Relaxed structures from a DFT study of these cases:
- C on Ga's site with added H near the interface of Si3N4 on the polar faces of GaN
- C on Ga's site near the interface of Si3N4 on the polar faces of GaN

They can include metastable forms and reference structures, such as a clean host or a free molecule. Learned potentials proposed many of the starting structures, and made any amorphous part.

A periodic cell (CGa74H22N146Si50, charge +2), relaxed in r2SCAN:
293
Lattice="11.4786 0 0 -0.4415 11.4701 0 -0.2932 -0.2245 23.9293" pbc="T T T"
H 7.279 10.255 0.045
N 10.155 1.213 0.461
N 0.029 6.609 0.537
N 9.178 4.388 0.7
N 6.988 1.948 0.82
N 3.831 2.696 0.849
N 0.755 3.552 0.846
N 6.122 4.965 0.776
N 10.537 9.626 0.77
N 4.296 11.074 0.79
N 1.675 0.41 0.889
N 3.043 5.765 0.901
N 8.28 7.333 0.912
N 5.263 8.065 0.916
N 2.155 8.842 0.862
N 7.422 10.379 1.038
Ga 8.739 2.474 1.242
Ga 10.118 7.82 1.263
Ga 9.236 10.951 1.325
Ga 6.524 0.248 1.437
Ga 0.393 1.668 1.365
Ga 5.682 3.155 1.404
Ga 10.945 4.864 1.417
Ga 4.746 6.246 1.414
Ga 1.763 7.014 1.372
Ga 0.824 10.161 1.408
Ga 3.37 0.884 1.461
Ga 2.574 4.064 1.465
Ga 7.837 5.541 1.459
Ga 3.912 9.324 1.496
Ga 6.999 8.59 1.58
N 10.096 7.817 3.225
N 8.798 2.46 3.279
N 9.233 10.883 3.335
N 6.531 0.164 3.404
N 3.46 0.921 3.425
N 0.346 1.723 3.358
N 5.647 3.24 3.376
N 2.559 3.981 3.414
N 10.959 4.824 3.356
N 7.876 5.534 3.398
N 4.801 6.298 3.395
N 1.66 7.072 3.386
N 3.907 9.339 3.426
N 0.78 10.087 3.41
N 7.021 8.573 3.501
Ga 7.004 1.969 3.943
Ga 1.663 0.422 3.989
Ga 10.092 1.19 3.998
Ga 3.891 2.715 4.022
Ga 0.793 3.495 3.991
Ga 9.204 4.226 3.959
Ga 6.093 5.013 4.008
Ga 3.005 5.788 3.969
Ga -0.105 6.612 3.989
Ga 8.403 7.312 3.989
Ga 2.12 8.844 4.022
Ga 10.506 9.544 3.977
Ga 7.455 10.406 4.005
Ga 5.232 8.057 4.056
Ga 4.341 11.136 4.053
N 6.998 1.962 5.924
N 9.204 4.213 5.916
N 2.958 5.816 5.947
N 1.633 0.384 5.985
N 10.102 1.11 5.98
N 3.883 2.73 5.979
N 0.774 3.53 5.956
N 6.131 5.051 5.956
N -0.332 6.762 5.988
N 8.665 7.374 5.978
N 5.283 8.073 5.997
N 2.138 8.867 5.981
N 10.434 9.223 6.031
N 7.466 10.394 5.967
N 4.343 11.139 6.002
Ga 7.928 5.525 6.537
C 10.07 7.741 6.459
Ga 6.558 0.191 6.6
Ga 3.431 0.935 6.606
Ga 0.365 1.716 6.624
Ga 8.758 2.424 6.567
Ga 5.674 3.235 6.576
Ga 2.558 4.018 6.593
Ga 10.92 4.796 6.572
Ga 4.763 6.293 6.588
Ga 1.652 7.114 6.581
Ga 7.071 8.615 6.564
Ga 3.919 9.354 6.613
Ga 0.765 10.052 6.64
Ga 9.227 10.78 6.634
N 10.053 7.694 8.01
H 10.274 8.662 8.212
N 8.745 2.496 8.519
N 5.669 3.235 8.526
N 2.574 4.022 8.549
N 10.982 4.777 8.513
N 7.87 5.548 8.463
N 4.78 6.289 8.531
N 1.707 7.104 8.512
N 7.009 8.634 8.498
N 3.889 9.355 8.55
N 6.566 0.183 8.563
N 3.472 0.972 8.562
N 0.39 1.728 8.6
N 0.802 10.147 8.626
N 9.243 10.889 8.607
Ga -0.041 6.566 9.049
Ga 8.299 7.325 9.03
Ga 9.194 4.295 9.113
Ga 6.115 5.012 9.142
Ga 5.233 8.079 9.129
Ga 10.067 1.289 9.199
Ga 6.981 1.977 9.189
Ga 3.907 2.765 9.211
Ga 0.84 3.519 9.239
Ga 3.011 5.802 9.189
Ga 2.145 8.858 9.25
Ga 7.447 10.396 9.224
Ga 4.333 11.137 9.181
Ga 1.768 0.5 9.284
Ga 10.679 10.178 9.615
N 8.395 7.414 10.941
N 9.202 4.355 11.024
N -0.081 6.691 10.966
N 10.062 1.252 11.135
N 6.995 1.976 11.148
N 6.152 5.005 11.086
N 3 5.823 11.128
N 5.261 8.056 11.057
N 4.282 11.105 11.111
N 3.903 2.778 11.16
N 0.826 3.554 11.225
N 2.154 8.859 11.189
N 7.441 10.412 11.176
N 1.722 0.447 11.255
N 10.572 9.824 11.461
Ga 10.959 4.903 11.622
Ga 6.472 0.175 11.728
Ga 8.769 2.587 11.696
Ga 7.886 5.649 11.683
Ga 4.8 6.262 11.7
Ga 10.101 7.927 11.727
Ga 7.015 8.592 11.683
Ga 5.674 3.238 11.781
Ga 1.671 7.073 11.796
Ga 3.956 9.292 11.76
Ga 3.501 0.99 11.868
Ga 0.355 1.738 11.856
Ga 2.608 4.072 11.927
Ga 9.08 11.064 11.992
Ga 1.003 10.142 12.105
H 3.704 1.116 13.439
H 0.219 1.51 13.385
N 8.959 2.961 13.538
N 10.81 5.219 13.549
N 6.113 0.026 13.556
N 8.102 5.792 13.59
N 5.022 6.106 13.589
N 10.005 7.833 13.61
N 6.996 8.278 13.561
N 1.401 7.147 13.711
N 4.073 8.689 13.732
N 2.958 4.286 13.791
N 5.588 3.144 13.86
N 9.038 0.003 13.954
H 0.003 4.55 13.967
N 1.594 9.83 13.98
H 6.558 3.399 14.082
Si 9.166 4.588 14.058
Si 8.409 7.429 14.141
H 4.275 9.62 14.13
Si 5.508 7.612 14.187
Si -0.21 6.849 14.26
H 0.455 2.662 14.449
Si 4.562 4.657 14.358
Si 2.4 8.334 14.483
H 9.337 10.983 14.521
Si 5.616 1.35 14.602
Si 6.963 11.19 14.636
Si 8.843 1.744 14.726
N 0.554 3.418 15.129
N 7.271 1.39 15.293
Si 2.18 3.91 15.263
Si 0.9 10.605 15.272
N 1.522 0.812 15.509
N 9.218 4.344 15.722
N 10.671 10.648 15.677
N 3.376 2.74 15.838
N 8.474 7.861 15.843
N 4.665 0.463 15.903
N 10.109 1.848 15.907
N 5.702 7.653 15.893
N 6.595 10.174 15.926
N -0.383 6.792 16.003
N 4.714 4.834 16.085
Si 10.625 3.473 16.164
N 2.812 8.036 16.16
Si -0.1 0.808 16.294
Si 3.026 1.181 16.28
H 9.036 5.117 16.348
N 1.957 5.258 16.389
Si 7.045 8.587 16.445
Si 9.806 7.581 16.896
Si 4.383 7.922 16.898
N 1.287 10.018 16.898
Si 5.273 10.862 16.927
Si 4.544 3.341 16.984
H 6.438 2.07 17.086
Si 3.448 5.391 17.204
Si 0.505 5.752 17.151
Si -0.368 10.192 17.303
N 4.249 9.572 17.523
N 11.077 4.209 17.608
Si 2.513 9.16 17.607
N 5.697 2.361 17.729
H 6.811 6.034 17.835
N 2.599 1.348 17.926
N 10.298 8.909 17.939
N -0.144 0.311 18.007
N 9.397 6.425 18.081
N 4.069 6.695 18.099
N 6.852 0.114 18.177
N 3.495 3.997 18.196
N 7.087 8.76 18.153
H 2.061 0.602 18.341
N 0.605 6.745 18.584
H 8.731 2.134 18.684
Si 7.927 5.98 18.793
Si 2.676 2.723 18.94
Si 7.372 10.354 18.887
N 9.647 2.198 19.122
Si 10.064 3.877 19.052
Si 5.91 1.267 19.162
N 8.357 4.417 19.34
N 2.112 8.84 19.337
Si 10.361 0.676 19.423
Si 10.567 6.502 19.369
N 8.979 10.663 19.506
Si 10.109 9.285 19.648
Si 6.502 8.114 19.721
Si 4.278 6.267 19.828
Si 1.607 7.258 19.941
N 4.979 -0.081 19.96
N 1.303 3.013 19.97
N 3.82 2.286 20.122
N 10.934 4.968 20.075
N 5.427 4.891 20.179
N 7.498 6.849 20.247
N 2.566 5.848 20.269
N 9.898 7.758 20.319
N 4.895 7.912 20.275
N 6.641 9.742 20.323
N 6.405 2.463 20.38
Si 7.115 4.03 20.441
N 2.143 0.307 20.51
Si 1.13 4.64 20.611
N -0.028 9.875 20.599
Si 1.718 10.051 20.587
Si 3.776 0.726 20.801
Si 4.898 3.355 20.765
Si 4.78 9.719 20.81
N 10.988 0.924 21.14
Si 1.131 1.583 21.057
H -0.388 10.688 21.116
Si 8.692 7.359 21.472
H 0.162 8.217 21.523
N 0.705 7.354 21.563
N 3.135 9.859 21.684
Si 7.256 10.077 21.924
N 8.362 0.268 22.156
N 7.359 4.293 22.185
N 0.778 4.809 22.324
N 8.202 8.728 22.334
N 4.512 3.622 22.426
N 9.547 6.011 22.369
N 5.529 10.128 22.417
H 7.556 0.817 22.477
N 4.075 0.922 22.482
Si 9.801 1.243 22.495
N 10.115 3.017 22.535
N 1.669 2.277 22.551
H 5.486 6.113 22.583
Si -0.16 6.217 22.635
Si 8.965 4.383 22.841
Si 5.781 4.712 22.947
Si 0.377 3.335 23.046
Si 4.046 10.808 22.96
Si 3.424 2.388 23.051
H 10.193 9.427 23.677
H 7.893 7.262 23.832
H 5.022 7.903 23.826
H 1.909 8.622 23.768

A periodic cell (CGa74H22N146Si50, charge +2), relaxed in r2SCAN:
293
Lattice="11.4786 0 0 -0.4415 11.4701 0 -0.2932 -0.2245 23.9293" pbc="T T T"
H 7.294 10.254 0.054
N 10.167 1.215 0.463
N 0.051 6.607 0.544
N 9.189 4.394 0.7
N 7.003 1.956 0.82
N 3.852 2.693 0.846
N 0.781 3.543 0.834
N 6.16 4.973 0.781
N 2.176 8.85 0.846
N 10.546 9.617 0.806
N 4.31 11.079 0.787
N 1.692 0.399 0.887
N 3.089 5.754 0.863
N 5.291 8.074 0.921
N 8.319 7.349 0.951
N 7.433 10.386 1.047
Ga 8.752 2.485 1.241
Ga 1.815 7.009 1.328
Ga 10.157 7.809 1.32
Ga 9.245 10.959 1.331
Ga 6.532 0.259 1.433
Ga 0.411 1.662 1.353
Ga 5.701 3.166 1.405
Ga 10.966 4.844 1.395
Ga 4.78 6.249 1.404
Ga 0.839 10.155 1.414
Ga 3.384 0.886 1.456
Ga 2.599 4.065 1.452
Ga 7.867 5.558 1.482
Ga 3.931 9.329 1.492
Ga 7.022 8.6 1.598
N 0.361 1.708 3.342
N 8.807 2.49 3.28
N 10.991 4.783 3.317
N 1.743 7.068 3.324
N 10.156 7.795 3.311
N 9.23 10.898 3.348
N 6.53 0.19 3.402
N 3.466 0.928 3.42
N 5.669 3.266 3.379
N 2.588 3.982 3.402
N 7.919 5.581 3.44
N 4.848 6.307 3.384
N 3.919 9.35 3.421
N 0.778 10.079 3.429
N 7.041 8.595 3.524
Ga 7.018 1.991 3.945
Ga 0.016 6.536 3.932
Ga 1.674 0.417 3.991
Ga 10.1 1.22 3.986
Ga 3.915 2.717 4.022
Ga 0.829 3.468 3.978
Ga 9.237 4.252 3.969
Ga 6.134 5.032 4.024
Ga 3.064 5.779 3.956
Ga 8.433 7.367 4.047
Ga 2.133 8.832 4.012
Ga 10.495 9.565 3.989
Ga 7.444 10.437 4.011
Ga 5.24 8.069 4.052
Ga 4.343 11.148 4.052
N 7.008 2 5.926
N 0.846 3.434 5.942
N 9.243 4.281 5.93
N 3.088 5.766 5.932
N 0.12 6.39 5.868
N 1.637 0.36 5.977
N 10.094 1.198 5.96
N 3.918 2.717 5.978
N 6.195 5.077 5.971
N 5.24 8.091 5.993
N 2.114 8.841 5.968
N 7.415 10.453 5.968
N 4.324 11.15 5.999
N 8.63 7.575 6.124
N 10.319 9.35 6.121
H 10.907 7.044 6.201
Ga 6.514 0.248 6.609
Ga 3.419 0.939 6.622
Ga 0.386 1.684 6.636
Ga 8.753 2.492 6.586
Ga 5.687 3.259 6.59
Ga 2.6 3.995 6.592
Ga 11.023 4.682 6.573
Ga 7.961 5.561 6.606
Ga 4.821 6.29 6.607
Ga 1.806 7.04 6.573
Ga 6.936 8.721 6.619
Ga 3.881 9.373 6.615
Ga 0.785 10.058 6.673
Ga 9.121 10.966 6.66
C 9.656 8.3 6.796
N 9.91 8.054 8.141
N 8.741 2.513 8.532
N 5.653 3.251 8.536
N 2.566 4.021 8.549
N 10.974 4.789 8.511
N 7.868 5.576 8.507
N 4.775 6.298 8.546
N 1.706 7.099 8.504
N 6.942 8.663 8.53
N 3.862 9.366 8.547
N 6.517 0.216 8.564
N 3.419 0.968 8.573
N 0.371 1.729 8.601
N 0.789 10.138 8.607
N 9.168 10.949 8.585
Ga 9.19 4.304 9.137
Ga -0.02 6.553 9.07
Ga 8.259 7.369 9.079
Ga 10.067 1.264 9.22
Ga 6.972 1.997 9.2
Ga 3.887 2.75 9.222
Ga 6.104 5.02 9.171
Ga 3.01 5.79 9.204
Ga 5.188 8.092 9.161
Ga 2.122 8.863 9.242
Ga 7.398 10.431 9.225
Ga 4.292 11.151 9.191
Ga 1.693 0.451 9.3
Ga 0.838 3.506 9.253
Ga 10.514 9.756 9.274
N 9.185 4.353 11.042
N -0.102 6.674 10.967
N 8.347 7.404 10.976
N 10.046 1.258 11.143
N 6.128 4.999 11.107
N 2.983 5.813 11.136
N 5.227 8.057 11.08
N 4.257 11.104 11.118
N 6.978 1.976 11.156
N 3.882 2.765 11.168
N 0.813 3.545 11.231
N 2.134 8.844 11.176
N 7.406 10.412 11.167
N 1.692 0.435 11.261
N 10.527 9.753 11.274
Ga 10.943 4.888 11.636
Ga 6.45 0.177 11.733
Ga 8.755 2.579 11.709
Ga 7.861 5.642 11.704
Ga 4.779 6.261 11.717
Ga 10.071 7.921 11.722
Ga 6.983 8.599 11.698
Ga 5.651 3.227 11.792
Ga 1.655 7.067 11.799
Ga 3.921 9.297 11.775
Ga 3.465 0.974 11.88
Ga 0.335 1.725 11.864
Ga 2.594 4.061 11.937
Ga 9.1 11.021 11.892
Ga 0.92 10.114 12.019
H 3.677 1.108 13.445
H 0.206 1.525 13.395
N 8.943 2.961 13.547
N 6.097 0.015 13.558
N 10.794 5.216 13.556
N 8.085 5.791 13.608
N 5.007 6.107 13.601
N 9.993 7.833 13.607
N 6.98 8.283 13.574
N 1.39 7.133 13.711
N 4.053 8.692 13.739
N 2.952 4.281 13.797
N 9.03 -0.007 13.924
N 5.579 3.137 13.867
N 1.549 9.816 13.947
H -0.012 4.55 13.978
H 6.552 3.39 14.084
Si 9.149 4.585 14.072
Si 8.397 7.431 14.145
H 4.254 9.623 14.139
Si 5.492 7.615 14.195
Si -0.223 6.847 14.259
H 0.446 2.667 14.447
Si 4.555 4.653 14.365
Si 2.375 8.337 14.477
H 9.328 10.97 14.485
Si 5.618 1.34 14.608
Si 6.962 11.175 14.622
Si 8.843 1.724 14.714
N 0.546 3.419 15.132
Si 0.887 10.602 15.25
N 7.271 1.375 15.287
Si 2.173 3.907 15.268
N 1.518 0.809 15.504
N 9.21 4.344 15.734
N 10.662 10.648 15.673
N 3.369 2.738 15.845
N 8.469 7.861 15.847
N 4.661 0.462 15.906
N 10.103 1.844 15.902
N 5.694 7.649 15.9
N 6.59 10.17 15.923
N -0.389 6.792 16.003
N 4.712 4.83 16.09
Si 10.616 3.469 16.166
N 2.801 8.039 16.157
Si -0.104 0.806 16.287
Si 3.02 1.176 16.28
H 9.04 5.123 16.358
N 1.955 5.256 16.393
Si 7.039 8.586 16.445
Si 9.803 7.583 16.897
Si 4.372 7.922 16.897
N 1.283 10.021 16.884
Si 5.272 10.859 16.924
Si 4.54 3.337 16.986
H 6.437 2.068 17.083
Si 0.502 5.752 17.149
Si 3.446 5.388 17.206
Si -0.369 10.193 17.295
N 4.244 9.572 17.522
N 11.075 4.209 17.609
Si 2.506 9.164 17.599
N 5.698 2.357 17.728
H 6.807 6.038 17.842
N 2.599 1.344 17.929
N 10.3 8.911 17.939
N -0.144 0.311 18.003
N 9.396 6.429 18.083
N 4.062 6.695 18.099
N 6.856 0.11 18.175
N 3.496 3.995 18.2
N 7.088 8.759 18.155
H 2.057 0.601 18.342
N 0.604 6.745 18.584
H 8.739 2.133 18.672
Si 7.927 5.982 18.796
Si 2.676 2.721 18.941
Si 7.376 10.352 18.886
N 9.648 2.198 19.125
Si 10.066 3.878 19.052
Si 5.919 1.264 19.158
N 8.359 4.418 19.337
N 2.11 8.843 19.333
Si 10.364 0.676 19.419
Si 10.566 6.505 19.37
N 8.983 10.664 19.509
Si 10.113 9.287 19.646
Si 6.505 8.113 19.721
Si 4.279 6.267 19.826
Si 1.608 7.259 19.936
N 4.985 -0.079 19.96
N 1.3 3.014 19.968
N 3.814 2.292 20.132
N 10.933 4.97 20.077
N 5.431 4.893 20.178
N 2.566 5.849 20.268
N 7.502 6.85 20.252
N 9.9 7.761 20.322
N 4.897 7.913 20.274
N 6.647 9.741 20.325
N 6.407 2.462 20.377
Si 7.12 4.028 20.437
N 2.149 0.306 20.509
Si 1.131 4.643 20.607
N -0.024 9.877 20.602
Si 1.721 10.051 20.584
Si 3.781 0.728 20.799
Si 4.902 3.357 20.764
Si 4.785 9.719 20.808
N 10.993 0.926 21.14
Si 1.137 1.583 21.053
H -0.384 10.688 21.119
Si 8.695 7.362 21.475
H 0.166 8.22 21.523
N 0.709 7.357 21.563
N 3.14 9.859 21.683
Si 7.262 10.077 21.926
N 8.369 0.268 22.16
N 7.372 4.29 22.181
N 0.783 4.813 22.322
N 8.206 8.729 22.345
N 4.532 3.622 22.431
N 9.552 6.016 22.376
N 5.535 10.125 22.418
H 7.562 0.82 22.477
N 4.085 0.922 22.479
Si 9.809 1.243 22.491
N 1.684 2.277 22.544
N 10.125 3.018 22.538
H 5.504 6.114 22.588
Si -0.155 6.221 22.634
Si 8.974 4.386 22.839
Si 5.803 4.712 22.948
Si 3.441 2.389 23.047
Si 0.393 3.333 23.037
Si 4.054 10.808 22.957
H 10.189 9.393 23.712
H 5.06 7.922 23.832
H 1.93 8.659 23.752
H 7.954 7.287 23.869

A periodic cell (CGa74H22N146Si50, charge +1, net moment 1 μB), relaxed in r2SCAN:
293
Lattice="11.4786 0 0 -0.4415 11.4701 0 -0.2932 -0.2245 23.9293" pbc="T T T"
H 7.213 10.316 0.02
N 10.157 1.237 0.443
N 0.035 6.626 0.519
N 9.18 4.404 0.684
N 10.539 9.651 0.735
N 6.988 1.971 0.81
N 3.834 2.715 0.843
N 0.758 3.568 0.834
N 6.122 4.982 0.764
N 2.164 8.862 0.826
N 4.298 11.094 0.786
N 1.681 0.439 0.855
N 3.052 5.777 0.872
N 8.277 7.351 0.886
N 5.255 8.08 0.893
N 7.409 10.408 1.007
Ga 8.737 2.498 1.242
Ga 10.118 7.842 1.23
Ga 1.778 7.034 1.342
Ga 9.226 10.976 1.286
Ga 6.521 0.278 1.445
Ga 0.396 1.686 1.357
Ga 5.684 3.177 1.407
Ga 10.947 4.878 1.401
Ga 7.838 5.558 1.441
Ga 4.747 6.263 1.41
Ga 0.836 10.185 1.367
Ga 3.371 0.905 1.456
Ga 2.577 4.085 1.46
Ga 6.991 8.617 1.539
Ga 3.914 9.342 1.49
N 10.101 7.846 3.183
N 0.35 1.75 3.343
N 8.798 2.497 3.271
N 10.961 4.842 3.331
N 1.682 7.098 3.344
N 9.221 10.927 3.282
N 6.531 0.196 3.402
N 3.465 0.949 3.414
N 5.65 3.268 3.376
N 2.562 4.008 3.409
N 7.876 5.554 3.373
N 4.806 6.321 3.388
N 3.913 9.363 3.414
N 0.804 10.12 3.357
N 7.012 8.608 3.454
Ga -0.082 6.634 3.929
Ga 8.388 7.343 3.93
Ga 10.516 9.604 3.89
Ga 1.667 0.449 3.98
Ga 10.091 1.222 3.983
Ga 7.009 1.998 3.951
Ga 3.893 2.741 4.026
Ga 0.793 3.522 3.992
Ga 9.208 4.261 3.963
Ga 6.102 5.04 4.014
Ga 3.01 5.814 3.973
Ga 2.124 8.867 4.007
Ga 7.455 10.429 3.988
Ga 5.239 8.083 4.05
Ga 4.341 11.161 4.052
N 7.006 1.991 5.925
N 9.212 4.258 5.919
N 2.958 5.847 5.947
N -0.325 6.834 5.913
N 8.687 7.44 5.905
N 10.444 9.283 5.893
N 7.46 10.415 5.944
N 1.634 0.416 5.963
N 10.1 1.145 5.955
N 3.888 2.758 5.98
N 0.767 3.573 5.954
N 6.152 5.087 5.961
N 5.3 8.095 5.989
N 2.147 8.885 5.959
N 4.342 11.163 5.996
C 10.096 7.855 6.133
Ga 6.56 0.213 6.597
Ga 3.426 0.957 6.614
Ga 0.362 1.744 6.621
Ga 8.768 2.459 6.581
Ga 5.682 3.264 6.584
Ga 2.557 4.045 6.6
Ga 10.921 4.863 6.589
Ga 7.955 5.585 6.557
Ga 4.77 6.319 6.595
Ga 1.639 7.144 6.593
Ga 7.094 8.634 6.576
Ga 3.926 9.372 6.609
Ga 0.777 10.079 6.626
Ga 9.221 10.813 6.616
H 10.142 8.016 7.775
N 8.764 2.504 8.528
N 5.671 3.247 8.531
N 10.987 4.825 8.53
N 7.894 5.593 8.486
N 4.784 6.297 8.536
N 1.694 7.099 8.525
N 7.021 8.623 8.51
N 3.894 9.357 8.543
N 6.557 0.194 8.555
N 3.446 0.971 8.564
N 0.386 1.742 8.587
N 2.572 4.03 8.552
N 0.801 10.145 8.588
N 9.233 10.895 8.567
N 10.116 7.936 8.814
Ga 9.205 4.309 9.133
Ga 6.13 5.027 9.147
Ga 5.241 8.088 9.137
Ga 10.085 1.232 9.192
Ga 6.994 1.984 9.185
Ga 3.897 2.759 9.207
Ga 0.829 3.527 9.237
Ga 3.009 5.81 9.194
Ga -0.035 6.593 9.208
Ga 8.314 7.354 9.187
Ga 2.135 8.867 9.232
Ga 7.452 10.401 9.201
Ga 4.321 11.146 9.174
Ga 1.709 0.452 9.272
Ga 10.563 9.739 9.398
N 10.06 1.242 11.129
N 6.994 1.965 11.148
N 9.198 4.346 11.051
N 6.144 4.988 11.097
N 3.006 5.809 11.137
N -0.049 6.626 11.107
N 8.335 7.374 11.083
N 5.251 8.053 11.07
N 4.279 11.096 11.104
N 1.717 0.426 11.248
N 3.896 2.761 11.158
N 0.826 3.529 11.23
N 2.144 8.835 11.183
N 7.436 10.397 11.162
N 10.558 9.761 11.385
Ga 6.475 0.161 11.716
Ga 8.774 2.567 11.699
Ga 10.96 4.859 11.683
Ga 7.864 5.617 11.743
Ga 4.8 6.255 11.703
Ga 6.994 8.595 11.729
Ga 0.353 1.709 11.845
Ga 5.665 3.219 11.771
Ga 1.686 7.051 11.843
Ga 10.094 7.898 11.764
Ga 3.935 9.286 11.755
Ga 3.487 0.968 11.856
Ga 2.605 4.054 11.921
Ga 9.121 11.016 11.914
Ga 0.943 10.113 12.043
H 3.726 1.11 13.43
H 0.218 1.51 13.381
N 6.106 -0.002 13.546
N 8.946 2.946 13.551
N 10.791 5.19 13.604
N 5.015 6.099 13.596
N 6.984 8.281 13.608
N 8.076 5.766 13.652
N 9.998 7.811 13.651
N 4.062 8.677 13.744
N 2.951 4.272 13.794
N 1.406 7.123 13.755
N 9.03 -0.015 13.937
N 5.58 3.128 13.858
H -0.02 4.523 14.028
N 1.577 9.813 13.965
H 6.553 3.38 14.078
Si 9.148 4.565 14.099
H 4.266 9.613 14.129
Si 8.4 7.412 14.165
Si 5.495 7.604 14.203
Si -0.215 6.828 14.281
Si 4.558 4.644 14.354
H 0.451 2.648 14.459
Si 2.389 8.331 14.493
H 9.328 10.96 14.493
Si 5.61 1.327 14.585
Si 6.961 11.164 14.621
Si 8.839 1.711 14.717
N 0.554 3.39 15.155
N 7.262 1.365 15.284
Si 2.178 3.898 15.267
Si 0.896 10.591 15.258
N 1.521 0.798 15.505
N 10.67 10.634 15.678
N 3.373 2.729 15.842
N 9.201 4.31 15.762
N 4.66 0.451 15.901
N 10.101 1.826 15.91
N 5.693 7.639 15.911
N 8.468 7.849 15.868
N 6.59 10.165 15.929
N -0.386 6.777 16.025
N 4.712 4.824 16.084
Si 10.618 3.448 16.182
N 2.807 8.034 16.177
Si -0.1 0.794 16.285
Si 3.023 1.168 16.276
H 9.038 5.097 16.377
N 1.956 5.246 16.396
Si 7.038 8.579 16.448
Si 9.806 7.574 16.907
Si 4.377 7.919 16.91
N 1.289 10.018 16.897
Si 5.273 10.857 16.922
Si 4.543 3.332 16.979
H 6.431 2.054 17.072
Si 3.451 5.384 17.203
Si 0.505 5.74 17.159
Si -0.364 10.186 17.301
N 4.25 9.571 17.535
N 11.08 4.197 17.62
Si 2.513 9.162 17.608
N 5.699 2.352 17.722
H 6.812 6.032 17.84
N 2.598 1.339 17.925
N 10.305 8.905 17.946
N -0.142 0.305 18.006
N 9.399 6.422 18.094
N 4.068 6.686 18.105
N 6.856 0.111 18.176
N 3.5 3.99 18.196
N 7.085 8.758 18.159
H 2.048 0.599 18.334
N 0.609 6.736 18.592
H 8.742 2.129 18.654
Si 7.928 5.979 18.799
Si 2.675 2.718 18.933
Si 7.373 10.351 18.885
N 9.643 2.194 19.123
Si 10.064 3.875 19.057
Si 5.915 1.264 19.155
N 8.357 4.415 19.343
N 2.111 8.841 19.34
Si 10.362 0.674 19.418
Si 10.57 6.5 19.376
N 8.98 10.661 19.508
Si 10.113 9.286 19.649
Si 6.502 8.115 19.723
Si 4.28 6.265 19.828
Si 1.611 7.257 19.941
N 4.98 -0.078 19.959
N 1.302 3.014 19.963
N 3.815 2.289 20.121
N 10.933 4.966 20.08
N 5.43 4.891 20.174
N 2.569 5.847 20.272
N 7.499 6.851 20.251
N 9.903 7.76 20.322
N 4.895 7.913 20.279
N 6.64 9.744 20.323
N 6.401 2.462 20.376
Si 7.115 4.026 20.439
N 2.144 0.308 20.511
Si 1.133 4.641 20.606
N -0.027 9.878 20.607
Si 1.719 10.053 20.588
Si 3.777 0.73 20.798
Si 4.896 3.356 20.758
Si 4.782 9.725 20.808
N 10.99 0.929 21.136
Si 1.132 1.587 21.052
H -0.385 10.694 21.119
Si 8.695 7.364 21.468
H 0.17 8.223 21.52
N 0.711 7.359 21.559
N 3.138 9.866 21.686
Si 7.263 10.085 21.919
N 8.365 0.277 22.149
N 7.36 4.295 22.179
N 0.784 4.818 22.317
N 8.207 8.736 22.326
N 4.513 3.63 22.417
N 9.549 6.017 22.36
N 5.532 10.138 22.415
H 7.56 0.823 22.478
N 4.077 0.933 22.477
Si 9.803 1.256 22.489
N 1.673 2.288 22.541
N 10.119 3.03 22.52
H 5.492 6.12 22.567
Si -0.157 6.224 22.627
Si 8.967 4.391 22.831
Si 5.781 4.72 22.938
Si 3.425 2.399 23.046
Si 0.381 3.345 23.037
Si 4.05 10.821 22.96
H 10.193 9.45 23.642
H 1.937 8.641 23.732
H 7.887 7.275 23.806
H 4.997 7.91 23.801
